First-principles data

Si substituting for Co at the coincidence interface of B20 CoSi(001) with TiN(001), antisite defect on the most compressed Co site, one antisite atom per 0.77 nm² of interface, 4:9 surface-cell coincidence, in-plane rotation of 0°, in-plane strains of -2.4% and -2.4% in TiN; r2SCAN meta-GGA (remark: not checked against measurements; an idealized interface, with no sites tried inside the TiN; r2SCAN probably overstates its magnetism; the host has moments that may be an artifact; the interface was relaxed in a higher electronic state); bulk-to-segregation-site energy difference for the solute, substitutional in bulk CoSi as reference (negative = exothermic segregation) -0.19 eV